First-principles data

Task: estimate the r²SCAN on HSE06 geometries result for Fe on Ga's site next to interstitial Li in wurtzite GaN (space group P63mc) (charge +1, spin 5/2, about Cs symmetry, nucleus: Ga with 4 N at 1.94 to 1.95 Å, 3.19 Å from the atom with the most spin, mean of 2 alike, the higher in isotropic coupling's size of 2 such) (remark: the isotropic part lacks core polarization; in a test radical the isotropic part was over 25% off the all-electron value).
Answer: ⁶⁹Ga isotropic hyperfine coupling 7.18 MHz and b(⁶⁹Ga) (axial hf term, A∥ = a + 2b) 1.04 MHz